DFT results

Crystal & Space group & Case & Method & Result \\
\hline
monoclinic CsK$_{2}$Tl$_{3}$I$_{6}$ & #8 & - & MACE-MPA-0 (machine-learned potential) & polycrystalline shear wave velocity 1.050 km s⁻¹; Debye temperature (elastic) 95.63 K \\
cubic MgYAgCu & #216 & - & HSE06 & electronic density of states near the Fermi level (within about 0.2 eV) 0.665 states/eV per atom; average Fermi velocity 5.718 10⁵ m/s \\
tetragonal ordered Ge$_{0.5}$Si$_{0.5}$C & #115 & +1% biaxial strain parallel to (001) & PBEsol on HSE06 bands+SOC & electron mobility μ$_{⊥}$ (perpendicular to the strained plane, T = 300 K) 1993 cm2/V·s \\
orthorhombic Ru$_{2}$RhNiAl$_{4}$ & #25 & -2% [100] uniaxial strain & vdW-DF2 & energy difference ΔE with respect to the unstrained lattice 4.216 meV/atom; σ (uniaxial, tension positive) -4.659 GPa \\